Task: estimate the PET-OMat-S+D3(BJ) (machine-learned potential) result for monoclinic Ga2Al5As7 (No. 5) (ε_biax = +3% in the (100) plane, all other strains zero).
Answer: energy relative to the unstrained cell 19.93 meV/atom and mean in-plane stress, positive in tension 4.376 GPa

Task: estimate the GGA-PBE result for beta-Nb2N (P-31m) (remark: doubtful).
Answer: density of states within about 0.2 eV of the Fermi level 0.401 states/eV per atom